LAK on r2SCAN geometries gives an In atom (bonded to 5 O at 2.04 to 2.27 Å) in a-In-Ga-O (cation ratio In:Ga = 1:1) (defect-free, quenched sample 5) (remark: such values missed their lab check, which had only other elements; a learned potential made the glass; the sign means little, as η is near 1) a quadrupole coupling C_Q of ¹¹⁵In of 101 MHz.
r2SCAN+rVV10//rev-vdW-DF2 gives the Ir(acac)(CO)2* → Ir(acac)(CO)* + CO* step on Ir(211) with 7.7 NH per 100 Å² preadsorbed (1.82 nm² cell, acac: acetylacetonate) (remark: the same calculation in rev-vdW-DF2 missed its lab check on clean surfaces' barriers; the barrier may be far too high, as the path may not begin at the reactant's lowest pose; the surface itself rearranges; the layer rearranges into a higher form than its reference, and a lower one may exist) an energy of the transition state relative to the gas-phase reactant of -2.13 eV and an energy of the transition state less that on the clean surface, both relative to the gas of 2.96 eV.
r2SCAN gives BAs (F-43m) with Se on 1.56% of the As sites (5.7×10²⁰ cm⁻³) (periodic array of neutral dopants, at the undoped r2SCAN lattice, no spin-orbit coupling) (remark: not checked against measurements) a Fermi level above the conduction band edge (undoped host with as many electrons in jellium) of 0.199 eV.
rev-vdW-DF2//r2SCAN+rVV10 gives the reaction Sb (adatom) + Si (top layer) → Sb (top layer) + Si (adatom) (an adatom's exchange into the top layer) on clean Si(001)-2×1, strained by +3.0% in its plane (2.51 nm² cell) (remark: not checked against measurements; a bare dimer is flat rather than buckled in some state; a structure isn't fully relaxed; its electronic state is in doubt; on this stretched face a flat dimer may be lower) a reaction energy of 0.23 eV.
DD-PBE0 on HSE06 geometries predicts that Au on Si's site next to interstitial Fe in diamond cubic Si (Fd-3m) (charge 0, spin 3/2, about Cs symmetry, nucleus: Si with 4 Si at 2.34 to 2.40 Å and 1 Fe at 2.61 Å, 2.61 Å from the atom with the most spin) has a net spin on the atom (in its Voronoi cell) of 0.041 electrons.
HSE06 on r2SCAN geometries predicts that an O atom (neighbours In at 2.04 Å (which has 3 O), In at 2.07 Å (6 O), In at 2.17 Å (6 O); 4.67 Å from the defect) at an O vacancy holding one H (charge 0; as H on metal; the missing O was bonded to 4 In; nearest metals In at 1.8 Å, In at 2.4 Å, In at 2.7 Å, In at 2.7 Å and Zn at 3.4 Å) in amorphous In-Zn oxide (In:Zn = 5:1) (remark: a learned potential made the glass; it may ionize in a larger cell; this form is never the stable one in HSE06) has a net s spin on the atom (in its PAW sphere) of 0.004 electrons and a net p spin on the atom (in its PAW sphere) of 0.062 electrons.
HSE06 gives the (V_Ga + Si_Ga) complex in GaAs (charge 0, spin 1, about C1 symmetry, nucleus: As with 3 Ga at 2.43 to 2.46 Å, 3.66 Å from the atom with the most spin) (remark: the ground state is unsure; rough, as it's sensitive to the k-mesh; the isotropic part lacks core polarization; in a test radical the isotropic part was over 25% off the all-electron value) an isotropic ⁷⁵As hyperfine coupling a of 149 MHz and an axial ⁷⁵As hyperfine coupling b (A∥ = a + 2b) of 14.1 MHz.
r2SCAN predicts that a regular Ge-Ge bond with added H and F near the interface of GeO2 on Ge(001) (1.1 Å into the Ge from interface 1) (remark: one site in one model; not checked against measurements) has a binding energy (positive if bound) relative to a free H atom and a free F atom (charge 0 before and after) of 6.16 eV, a binding energy (positive if bound) relative to a free H atom and a free F atom (Fermi level at the VBM of Ge) of 6.16 eV, a binding energy (positive if bound) relative to a free H atom and a free F atom (Fermi level at mid-gap of Ge) of 6.16 eV and a binding energy (positive if bound) relative to a free H atom and a free F atom (Fermi level at the CBM of Ge) of 6.16 eV.
a collision-limit estimate on CCSD(T)//PBE0-D3(BJ) gives the gas-phase reaction CoCp(cod) → CoCp + cod (cod: 1,5-cyclooctadiene) (remark: not checked against measurements; the program warned about an electronic state) a log10 of an upper bound on the high-pressure rate constant in s⁻¹ (200 °C) of -15.4, a log10 of an upper bound on the high-pressure rate constant in s⁻¹ (300 °C) of -9.2 and a log10 of an upper bound on the high-pressure rate constant in s⁻¹ (400 °C) of -4.8.
r2SCAN ΔSCF on r2SCAN+rVV10 geometries gives a surface Al atom (bonded to 3 N, and to N of the adsorbate; level with the adsorbate-free surface's top heavy atom; one of 2 alike) beside the adsorbed product of the step N2H4 → NHNH2* + H* (N2H4 dissociates at a bond to H) on clean AlN(10-10) (coverage 1.08 per nm²) (remark: its lab check passed, but had no case like this; the product may have lower forms) a core-level Al 2p3/2 binding-energy shift (relative to the substrate's own line) of 0.28 eV, an initial-state part of the Al 2p3/2 shift (relative to the substrate's own line) of 0.08 eV and a final-state (screening) part of the Al 2p3/2 shift (relative to the substrate's own line) of 0.20 eV.
r2SCAN+rVV10 gives a free-standing HfO2 slab (parent phase: monoclinic P21/c, orientation: (111), cation layers: 6) (bare, doped with 2 N for O and 1 O vacancy per 49 Å² cell, dopants in the middle layers) (remark: not checked against measurements; the k-mesh can miss a band edge) an ionisation energy (mean of both faces) of 7.07 eV, an electron affinity (mean of both faces) of 3.40 eV and a computed band gap (counting any surface states) of 3.67 eV.
HSE06 on r2SCAN geometries gives an O atom (bonded to 2 In and 2 Zn; 2.40 Å from the defect) at interstitial H (charge -1; as a hydroxyl; nearest metals Zn at 2.5 Å, Zn at 2.7 Å, In at 2.7 Å, In at 3.0 Å and In at 3.0 Å) in a-In-Zn-O (cation ratio In:Zn = 2:1) (remark: such values missed their lab check; a learned potential made the glass; the structure isn't a minimum in HSE06; it may ionize in a larger cell; metals trap two of the electrons, and in HSE06 such forms are almost never as stable as charge +1; includes a lasting rearrangement of the glass) a quadrupole coupling C_Q of ¹⁷O of 2.94 MHz.
PBEsol predicts that diffusion of the pair of substitutional Si and a vacancy on Al sites along the Σ5 (310)[001] symmetric tilt grain boundary in θ-CuAl2 (remark: not checked against measurements) has a migration barrier (along [001]) of 1.36 eV, a migration barrier (along [1-30]) of 1.81 eV, a migration barrier in the easiest direction minus the bulk's of 0.59 eV and a migration barrier in the easiest direction minus the bulk's, plus the segregation energy of -0.49 eV.
HSE06 predicts that Al on B's site next to Be on B's site in h-BN (P63/mmc) (at the measured lattice, charge +1, spin 1, about C1 symmetry, nucleus: N with 2 B at 1.42 Å and 1 Be at 1.55 Å, 2.54 Å from the atom with the most spin) has a principal ¹⁴N hyperfine value (smallest in size) of 1.73 MHz, a principal ¹⁴N hyperfine value (middle in size) of 2.68 MHz, a principal ¹⁴N hyperfine value (largest in size) of 12.0 MHz and a core-polarization part of the isotropic ¹⁴N hyperfine coupling of -3.59 MHz.
LAK on r2SCAN geometries gives an O atom (bonded to 2 In and 1 Ga; 3.63 Å from the defect) at an O vacancy (charge 0; the missing O was bonded to 1 In and 2 Ga; nearest metals Ga at 1.3 Å, Ga at 1.8 Å, In at 2.4 Å, Ga at 3.3 Å and Ga at 3.6 Å) in amorphous In-Ga oxide (In:Ga = 1:5) (remark: such values missed their lab check; a learned potential made the glass) a quadrupole coupling C_Q of ¹⁷O of 6.02 MHz.
HSE06-D3//r2SCAN+rVV10 predicts that HfCp(NMe2)3 adsorbed on hydroxylated wurtzite ZnO(0001), with 5.6 bridging OH per nm² (coverage 0.92 per nm², intact) (remark: not checked against measurements; partly dissociated, with a bond stretched by over 18%; the slab has an unscreened polarization field; a bond of the surface opens) has an adsorption energy (negative if bound) of -2.55 eV.
PBEsol ΔSCF on r2SCAN+rVV10 geometries predicts that a C atom (bonded to H, O and 2 C) of intact adsorbed AlMe2(OiPr) on β-Si3N4 (0001) surface without adsorbates (coverage 0.67 per nm²) (remark: not checked against measurements; the surface is metastable, as it has a lower form; at best metastable, as a reacted form is lower) has a core-level C 1s binding-energy shift (relative to C bonded to H, O and 2 C in gaseous AlMe2(OiPr)) of 0.83 eV.
r2SCAN+rVV10 gives a bilayer of MoSSe (Se-Mo-S from the bottom) on MoSSe (S-Mo-Se from the bottom) midway between AbA BcB and AbA CaC stacking (at +2% biaxial strain, sites lettered from the bottom, anions in capitals) (remark: not checked against measurements) an energy relative to AbA BcB stacking of 14.63 meV per unit cell and an interlayer spacing between the facing atomic planes of 3.385 Å.
PBEsol ΔSCF on r2SCAN+rVV10 geometries gives a Si atom (in ClH2Si; bonded to 2 H and Cl, and to Au of the surface) of the adsorbed product of the step SiH2Cl2 → SiH2Cl* + Cl* on clean (111) surface of gold (coverage 0.86 per nm²) (remark: its lab check passed, but had no case like this; the real surface's full reconstruction is left out; the product may have lower forms) a core-level Si 2p3/2 binding energy (from the Fermi level, calibrated to one measured line) of 100.05 eV.
r2SCAN predicts that Zr migration by the vacancy mechanism in OsAl (Pm-3m) (starting from Zr on Os's site and a vacancy of Os, whose lowest pair has Zr moved to Al's site, rich limits set by the pure elements or spontaneous vacancies, ignoring other compounds) (remark: this method missed its lab check; an upper bound; diffusion in real samples may be far faster) has an activation energy of diffusion with equilibrium vacancies (Os-rich) of 4.22 eV and an activation energy of diffusion with equilibrium vacancies (Al-rich) of 3.33 eV.
r2SCAN-D4//ωB97X-D3(BJ) predicts that the gas-phase dissociative electron attachment e⁻ + SbH(iPr)2 → SbH(iPr) + iPr⁻ (remark: not checked against measurements) has a thermochemical threshold energy at 0 K of 2.34 eV.
ωB97M-V//ωB97X-D3(BJ) gives the gas-phase ion-pair formation e⁻ + Sb(OH)(OiPr)2 → Sb(OiPr)2⁺ + OH⁻ + e⁻ (remark: not checked against measurements) a thermochemical threshold energy at 0 K of 8.84 eV.
DD-PBE0 on HSE06 geometries gives the (Zn_In + Ti_In) complex in cubic In2O3 (charge +1, spin 1/2, on the In site with 6 O at a mean 2.19 Å and the In site with 6 O at a mean 2.19 Å, about C1 symmetry, nucleus: O with 4 In at 2.15 to 2.29 Å, 2.66 Å from the atom with the most spin) (remark: a lower, rearranged state exists) an isotropic ¹⁷O hyperfine coupling a of -12.2 MHz, an axial ¹⁷O hyperfine coupling b (A∥ = a + 2b) of -16.2 MHz, a quadrupole coupling eQVzz/h of ¹⁷O of -1.27 MHz and a net spin on the atom (in its Voronoi cell) of 0.091 electrons.
DD-RSH-CAM predicts that Be on Ga's site in Ga3AlP4 (P-43m) (an ordered alloy) has a distance from the Be atom to its nearest neighbour, P (charge -1) of 2.21 Å and a displacement of the Be atom from the lattice site (charge -1) of 0.00 Å.
r2SCAN+rVV10 gives the etch reaction SnF4(s) + 2 NMe3(g) → SnF4(NMe3)2(g) of periodic bulk crystal of SnF4 (I4/mmm) an overall reaction energy per atom removed of -0.94 eV.
RPBE//rev-vdW-DF2 predicts that CH3CH2OH adsorbed on Mo(110) precovered with 1.7 PhEt per nm² (1.75 nm² cell, PhEt: ethylbenzene) (remark: the same calculation in rev-vdW-DF2 missed its lab check on clean surfaces; the search may have missed a lower arrangement of the layer; the clean surface's cell may differ in width) has a change in adsorption energy from the clean surface (positive if weaker) of 0.29 eV.
transition-state theory on RPBE//r2SCAN+rVV10 gives the reaction O-Fe(C5H5)* + H2O → O-Fe(OH)* + CpH (co-reactant's ligand exchange; following O-H* + FeCp2 → O-Fe(C5H5)* + CpH; the grafted Fe is bonded to one O and one OH of the surface) on α-cristobalite SiO2(101) with 4.9 single silanols per nm² (1.63 nm² cell) (remark: r2SCAN+rVV10 missed its lab check on barriers; this method's largest rise lies between other states) a log10 of the rate constant of crossing the barrier in s⁻¹ (from an intermediate, 100 °C) of 4.1, a log10 of the rate constant of crossing the barrier in s⁻¹ (from an intermediate, 200 °C) of 5.9, a log10 of the rate constant of crossing the barrier in s⁻¹ (from an intermediate, 300 °C) of 7.0 and a log10 of the rate constant of crossing the barrier in s⁻¹ (from an intermediate, 400 °C) of 7.8.
BEEF-vdW on rev-vdW-DF2 geometries predicts that an ordered monolayer of the phosphonic acid C4H11O3P (R-PO(OH)2 → RPO3* + H2, R = butyl) on (110) face of bare tantalum (4.35 molecules per nm², 1 per cell) (remark: this kind of calculation missed its lab check; such changes were mostly too negative) has a change in work function on coating of -2.04 eV.
r2SCAN+rVV10 gives a shorted capacitor of polar (Pca21) Hf0.5Zr0.5O2 (001) between Ti-ended TiN(111) electrodes (8 cation planes thick, ordered alloy, rock-salt TiN strained to fit the film, abrupt single-domain model, polarization counted from cubic fluorite, with 1/2 O added and 1/2 H added for each outermost cation at its top interface, polarized away from the top interface, planes counted from the interface that the polarization points away from) (remark: not checked against measurements; the film became distorted at an interface) a density of states at the Fermi level in cation plane 1 of 0.046 per eV per cation, a density of states at the Fermi level in cation plane 2 of 0.0052 per eV per cation, a density of states at the Fermi level in cation plane 3 of 0.00064 per eV per cation, a density of states at the Fermi level in cation plane 4 of 0.00034 per eV per cation, a density of states at the Fermi level in cation plane 5 of 0.0019 per eV per cation and a density of states at the Fermi level in cation plane 6 of 0.020 per eV per cation.
r2SCAN molecular dynamics predicts that the recoil ejection of Cl from the surface of OH-terminated a-InGaZnO4, reconstructed, then dosed with HCl at 3.4 nm⁻² (kick along the outward normal to the Cl atom, which has 1 Cl-Zn bond to the surface and is outermost, 1.16 nm² cell at 0 K, one trajectory after a recoil of 5.656 eV) (remark: the fragment may still share charge with the slab where its flight was stopped; a learned potential made the glass) has a kinetic energy of the Cl along the normal (at 89.8 fs) of 1.25 eV.
LAK ΔSCF on r2SCAN geometries gives a Hf atom (bonded to 6 O at 2.05 to 2.26 Å and 1 N at 2.09 Å; bonded to the added N; 3.2 Å into the monoclinic HfO2(010) from the electrode's outer plane) at N on O's site (1.7 Å into the monoclinic HfO2(010) from the electrode's outer plane) in a stack of monoclinic HfO2(010) sandwiched between Mo(110) electrodes with 5.6 additional O atoms/nm² (remark: atoms' shifts narrowly missed their lab check; one small model of the interface; the frozen core made Hf's shifts 21% too large in test molecules) a core-level Hf 4f binding-energy shift (relative to the same atom without the defect) of -0.37 eV.
HISS gives the (V_O + C_O) complex in α-Al2O3 (R-3c) (net spin 0 μB at charge +2 and 1 μB at charge +1, in a metastable form at charge +2) (remark: a lower electronic state was found; one vibration describes it poorly; such values missed their lab check) a Huang Rhys factor (charge +2, from the geometry of charge +1) of 30, an effective phonon energy (charge +2, along the +2/+1 configuration coordinate) of 41 meV, a Huang Rhys factor (charge +1, from the geometry of charge +2) of 67, an effective phonon energy (charge +1, along the +2/+1 configuration coordinate) of 51 meV and an emission width at 0 K (hole capture at charge +1) of 0.55 eV.